First-principles data

Compound  Space group  System  Method  Remark  Result
amorphous Ga-Zn oxide (Ga:Zn = 1:5)  -  Ga atom (bonded to 4 O; 1.84 Å from the defect) at an O vacancy (charge +2; the missing O was bonded to 1 Ga and 2 Zn; nearest metals Ga at 1.8 Å, Zn at 2.1 Å, Zn at 2.5 Å, Zn at 3.2 Å and Zn at 3.6 Å)  DFT (r2SCAN)  such values missed their lab check; a learned potential made the glass  ⁷¹Ga quadrupolar coupling constant C_Q 19.4 MHz; quadrupolar asymmetry parameter ηQ 0.48
hydroxyl-covered monoclinic ZrO2(-111) with a bridging OH density of 4.5 × 10¹⁴ cm⁻²  -  surface Zr atom (bonded to 6 O, and to O of the adsorbate; 1.2 Å below the adsorbate-free surface's top heavy atom) beside intact adsorbed SiMe3(OMe), surface coverage 0.75 nm⁻²  r²SCAN+rVV10  a bond of the surface opens  shortest Zr–O bond length 2.04 Å; largest bonded Zr–O distance 2.23 Å; Zr(surface)-O(adsorbate) bond distance 2.38 Å
the reaction SiH2I2* → SiHI2* + H* on Co/Si-terminated CoSi(100) precovered with 8.5 Cl per nm²  -  1.17 nm² cell  RPBE//rev-vdW-DF2  the surface itself rearranges; it may split as it lands; the layer rearranges into a higher form than its reference, and a lower one may exist; the reactant is unbound in this method, so this means little  activation energy from the adsorbed reactant 3.16 eV
isolated neutral Sn–Ta atom pair  -  head-on impact, CM-frame energies, lowest electronic state obtained  scalar-relativistic CCSD(T)  not checked against measurements; lacks spin-orbit coupling, which matters here; less sure, as one determinant describes the pair poorly  closest-approach distance at 10 eV 1.772 Å; closest-approach distance at 30 eV 1.531 Å
a-SiO2 with a free-OH surface coverage of 1.4 groups/nm²  -  etch step (*O)3Si(OH) + H2O(g) + H2O(g) → (*O)2Si(OH)2 + *OH + H2O(g) (H2O breaking the Si-O back bond, with a second H2O as the proton's relay), at the Si atom initially coordinated to four O atoms at 1.62, 1.64, 1.64 and 1.66 Å, breaking the 1.66 Å bond, 1.45 nm² supercell  r²SCAN+rVV10  one patch of a glass that a learned potential made; one site of one small amorphous model; the surface is metastable, as it has a lower form  zero-point contribution to the activation barrier measured from the adsorbed reactant -0.02 eV; transition-state ZPVE relative to that of the separated reactants 0.21 eV; E_coads(with ZPE) − E_coads(without ZPE) for both molecules before reaction 0.23 eV; ZPE correction to the reaction energy (separated reactants → separated products) 0.12 eV
fifth transition state in the aqueous cleavage of the Ge-O bond of GeF3-OSi(OH)3 (a cluster model of a silicate of Ge) by water  -  3 further explicit waters, in pure water, associative path; at this point: Ge-O breaks and H transfer  ωB97M-V/SMD//B3LYP-D4  -  Ge(central)–O(leaving) Wiberg index 0.08; intrinsic atomic orbital (IAO) charge on the Ge center 1.85 e; leaving O atom charge (IAO) -0.88 e
single W adatom on Al(111) with 0.25 ML Ta substituted into the top layer  -  -  RPBE  the same calculation in r2SCAN+rVV10 missed its lab check on metal adatoms; the adatom is metastable, as it's lower once it enters or rearranges the surface; the added element's arrangement is assumed  adatom adsorption energy E_ads (gas-phase atom as zero, negative if bound) -4.047 eV
gas-phase ligand exchange Ni(dmap)2 + SiH(CH3)3 → NiH(dmap) + Si(CH3)3(OCH(CH2N(CH3)2)(CH3))  -  dmap: 1-dimethylamino-2-propoxide  r²SCAN-D4//ωB97X-D3(BJ)  not checked against measurements; the saddle lies below the separated products  ΔH‡ (298 K, singlet path, vs. separated reactants) 58.3 kJ mol⁻¹
adsorbate-free InN(11-20)  -  reaction N2H4(g) → NH2* + NH2* (dissociative adsorption; NH2 goes to the N atom and NH2 to the In atom) at two bonded surface atoms (bare In and bare N), 1.40 nm² surface cell  HSE06-D3(BJ)//r²SCAN+rVV10  not checked against measurements  ΔE_ads before reaction (negative if bound) -1.99 eV; energy of reaction, from isolated reactants to product -1.57 eV
a-InGaO (In:Ga = 1:2)  -  O atom (bonded to 3 Ga; 2.58 Å from the defect) at an O vacancy holding one H (charge -1; as H on metal; the missing O was bonded to 1 In and 2 Ga; nearest metals Ga at 1.7 Å, Ga at 1.9 Å, In at 2.2 Å, In at 3.2 Å and Ga at 3.5 Å)  DFT (r2SCAN)  not checked against measurements; a learned potential made the glass; the structure isn't a minimum in HSE06; metals trap two of the electrons, and in HSE06 such forms are almost never as stable as charge +1; without the cell's charged background, about 0.2 eV higher per unit of positive charge; with the core hole its sign may differ  initial-state O 1s core-level shift (CLS) from the mean O binding energy in the defect-free film 0.20 eV; initial-state oxygen 1s core-electron binding energy minus that of the same atom without the defect -0.07 eV
capacitor at V = 0 (film: wurtzite Zn0.67Mg0.33O (0001), both electrodes: HfN (111) with N termination)  -  8 cation layers, ordered alloy whose minority cations form zigzag chains, rocksalt HfN pseudomorphic to the film, single ferroelectric domain, abrupt junctions  HSE06 band edges on the r²SCAN+rVV10 line-up  this method missed its lab check; an electrode reconstructed; a band edge is near the Fermi level in r2SCAN+rVV10, so carriers may spill into the film  electron barrier Φe at the interface with negative bound polarization charge 1.16 eV; electron barrier height for polarization directed toward the interface 0.48 eV; Schottky barrier for holes ΦBp (P away from the contact) 2.31 eV; p-type SBH (polarization into the interface) 2.99 eV
amorphous Al2O3 on amorphous In3GaZn2O8  -  O atom (bonded to 3 Al at 1.83 to 1.93 Å; 4.7 Å from the defect's centre; 4.0 Å into the amorphous Al2O3 from the interface) at an O vacancy (charge +2; 0.4 Å into the amorphous Al2O3 from the interface) in a stack  hybrid DFT (HSE06)  one small model of the interface; includes a wider rearrangement of the stack  ground-state intrinsic atomic orbital (IAO) charge on the oxygen atom -0.87 e
gallium(III) phosphide  -  nearest-neighbor Te_{P}–V_{Ga} pair, charge +1, spin 3/2, about C3v symmetry, nucleus: Te with 3 Ga at 2.68 Å, part of the defect, 3.52 Å from the atom with the most spin  DD-PBE0 on HSE06 geometries  the ground state is unsure; the isotropic part lacks core polarization  ¹²⁵Te isotropic hyperfine parameter a -603 MHz; anisotropic ¹²⁵Te hyperfine constant b (A∥ = a + 2b) -51.6 MHz
MoO2(acac)2 adsorbed on Mo(110) precovered with 5.7 CH3 per nm²  -  1.75 nm² cell, acac: acetylacetonate  rev-vdW-DF2  -  Bader charge on the adsorbate (net) -2.63 e; adsorption-induced work function shift Δφ -0.09 eV; highest-frequency harmonic mode of the adsorbate 3113 1/cm
monoclinic hafnia  -  nearest-neighbor Ba_{Hf}–V_{O} pair, charge +1, spin 1/2, on the O site with 3 Hf at a mean 2.08 Å, about C1 symmetry, nucleus: Ba with 8 O at 2.40 to 3.35 Å, part of the defect, 2.42 Å from the atom with the most spin  r²SCAN on HSE06 geometries  this charge is never the stable one; the isotropic part lacks core polarization  isotropic ¹³⁷Ba hyperfine coupling a 104 MHz; anisotropic ¹³⁷Ba hyperfine parameter b (A∥ = a + 2b) 43.9 MHz
an O vacancy near the interface of orthorhombic HfO2(100) on amorphous SiO2  -  5.7 Å into the orthorhombic HfO2 from interface 2, at a site bonded to 3 Hf  hybrid DFT (HSE06)  one site in one model; this method missed its lab check  isotropic part of the 177Hf hyperfine tensor at the atom with the largest spin, charge state -1 -7.4 MHz
amorphous form of Ga2O3  -  Ga atom (neighbours O at 1.83, 1.84, 1.85 and 1.92 Å; nearest metal Ga at 2.82 Å; 7.32 Å from the defect) at an O vacancy holding one H (charge 0; as H on metal; the missing O was bonded to 3 Ga; nearest metals Ga at 1.8 Å, Ga at 2.3 Å, Ga at 2.8 Å, Ga at 3.1 Å and Ga at 3.6 Å)  DFT (r2SCAN)  not checked against measurements; a learned potential made the glass; this method's Ga and In couplings were 30 to 70% too small in two measured radicals; the isotropic part lacks core polarization; this form is never the stable one in HSE06  isotropic hyperfine parameter for ⁶⁹Ga 70.3 MHz; ⁶⁹Ga hyperfine tensor principal component with the smallest absolute value 68.9 MHz; gallium-69 principal hyperfine parameter A of intermediate magnitude 69.1 MHz; ⁶⁹Ga hyperfine tensor eigenvalue of greatest magnitude 73.1 MHz
Ge4Se3S  P-1  Li on Ge's site, an ordered alloy, on the 2i site with 1 S + 2 Se neighbours at a mean 2.53 Å, with the pure elements as reservoirs  hybrid DFT (HSE06)  not checked against measurements  ΔHf (EF = E_VBM + Eg/2) -1.81 eV; defect charge state q (EF at midgap) -1 e; formation energy at the VBM for charge state -1 -1.08 eV
the reaction Co(tmeda)Cl2* → Co(tmeda)Cl* + Cl* on Si-terminated CoSi2(111) precovered with 6.1 Co per nm²  -  1.49 nm² cell, tmeda: tetramethylethylenediamine  rev-vdW-DF2  this method missed its lab check on clean surfaces' barriers; the saddle has no imaginary mode on a rigid slab  ETS − E(gas-phase reactant) -2.57 eV
gallium(III) nitride  -  nearest-neighbor As_{N}–Fe_{Ga} pair, most favourable atomic arrangement for each defect charge  hybrid DFT (HSE06)  not checked against measurements  P_min (q = -1, EF at VBM), lowest principal value of the elastic dipole tensor Pij (P > 0 for expansion) 22.6 eV; P2 (principal elastic dipole components ordered P1 ≤ P2 ≤ P3, positive = expansive), q = -1, EF = E_VBM 23.3 eV; elastic dipole tensor, max. principal value (q = -1, EF at VBM, > 0 for expansion) 23.8 eV
clean (10-10) surface of wurtzite ZnO  -  adsorbed product of the step WF5* → WF4* + F* (earlier: WF6 dissociates at its bond to F), surface coverage 0.75 nm⁻²  r²SCAN on r²SCAN+rVV10 geometries  the product may have lower forms  change in vacuum level on adsorption (after minus before) 0.79 eV
reaction SiH4* + I* → SiH3* + HI* on Mo/Si-terminated tetragonal MoSi2(110)  -  -  rev-vdW-DF2  this method missed its lab check  Ea relative to separately adsorbed reactants 1.59 eV
chlorine substituting for oxygen in amorphous indium gallium zinc oxide (In:Ga:Zn = 2:3:1)  -  at an O position whose bonds measured 1.84 and 1.85 Å to Ga and 2.16 Å to In before the defect was introduced  HSE06 (relaxed in HSE06)  a learned potential made the glass; not checked against measurements; one site in one model  Fermi level, counted upwards from the conduction band minimum, at which the ion takes two electrons and parts into a neutral O vacancy and a distant ion (charge +1) -0.08 eV
rutile-type TiO2 with 1 substitutional Zn on the Ti sublattice and 2 interstitial H per 16-formula-unit cell  -  lowest-energy arrangement found, stress-free relaxation, SG P-1, a ≤ b per the ideal rutile cell, single domain at 0 K with strain fixed  DFT (LDA)  the same calculation in r2SCAN+rVV10 missed its lab check; the rutile cell can't hold a distortion that may lower it; functionals disagree over twofold along one direction; functionals disagree on whether it's polar; undoped rutile TiO2 comes out much too soft  ⟨εs⟩ 138; static dielectric constant along a 87.6; static dielectric constant along b 113; static permittivity parallel to the c axis 212
amorphous ZrSiO4 network  -  one Ar atom  r²SCAN+rVV10  not checked against measurements; a learned potential made the glass  solution energy E_sol at the lowest-energy site (gas-phase reference, negative = bound, median over 5 simulation cells) 0.25 eV; E_sol + ΔZPE (lowest-energy site, free-gas reference, negative if bound, median of 5 cells) 0.28 eV
rutile stannic oxide  P42/mnm, no. 136  nearest-neighbor Zn_{Sn}–H_{i} pair, charge 0, spin 1/2, about C1 symmetry, nucleus: Zn with 4 O at 1.95 to 2.18 Å, part of the defect, 2.35 Å from the atom with the most spin  DD-PBE0 on HSE06 geometries  -  ⁶⁷Zn quadrupolar coupling constant CQ 24.0 MHz; spin-up minus spin-down electron count in the atom's Voronoi cell -0.003 electrons
orthorhombic iridium monosilicide  Pnma, no. 62  Ar trapped at a vacancy of Si  DFT (r2SCAN)  not checked against measurements; the small cell strains the interstitial, raising its energy  base-10 logarithm of the number of vacancies per host atom needed to bind half of the argon atoms at 100 °C -45.1; base-10 logarithm of the number of vacancies per host atom needed to bind half of the argon atoms at 400 °C -25.2; base-10 logarithm of the number of vacancies per host atom needed to bind half of the argon atoms at 800 °C -15.9
CH3C(O)OOH + SiF(OH)2(CH2SiH3) reaction yielding CH3COOH + SiF(OH)2(OCH2SiH3) in water  -  pure water as a continuum only, non-dissociated solutes at 1 mol/L  r²SCAN-D4/SMD//B3LYP-D4  checked against only a few measurements  Gibbs free energy of reaction at 25 °C -290.5 kJ mol⁻¹
amorphous In-Ga-Zn oxide (In:Ga:Zn = 10:1:1)  -  O atom (of a hydroxyl; neighbours Zn at 2.14 Å (which has 4 O), In at 2.24 Å (6 O), In at 2.38 Å (6 O); H at 0.988 Å; 0.99 Å from the defect) at interstitial H (charge -1; as a hydroxyl; nearest metals In at 2.6 Å, In at 2.6 Å, In at 2.8 Å, In at 2.9 Å and Zn at 2.9 Å)  HSE06 ΔSCF on r²SCAN geometries  a learned potential made the glass; metals trap two of the electrons, and in HSE06 such forms are almost never as stable as charge +1; includes a lasting rearrangement of the glass; without the cell's charged background, about 0.2 eV higher per unit of positive charge  O 1s core-level shift (CLS) from the mean O binding energy in the pristine film 1.10 eV
reaction Ru(C6H6)(chd)* → Ru(cyclo[CCHCHCHCHCH])(chd)* + H* on Al/Ru-terminated RuAl(110)  -  chd: 1,3-cyclohexadiene  RPBE//rev-vdW-DF2  -  ETS − E(gas-phase reactant) 0.82 eV
bare Pnma-NiSi(010) (shortest cell edge along b)  -  N atom (bonded to 2 C and Hf, and to Ni of the surface) of intact adsorbed HfCp(NMe2)3, surface coverage 0.44 nm⁻²  PBEsol ΔSCF on r²SCAN+rVV10 geometries  not checked against measurements; the thin slab distorts; the surface is metastable, as it has a lower form  core-level N 1s binding-energy shift (relative to N bonded to 2 C and Hf in gaseous HfCp(NMe2)3, a mean over 3 such atoms, after adding the adsorbate-free surface's work function) 0.68 eV
Ti substituting for Sc at the Σ3 (112)[1-10] symmetric tilt grain boundary of L1₂ Al3Sc  -  boundary loaded with 0.61 solute atoms per nm²  DFT (r2SCAN)  -  closest Ti-Al approach 2.70 Å; net Bader charge of the Ti solute atom 0.86 e; expansion normal to the boundary relative to the clean boundary -0.03 Å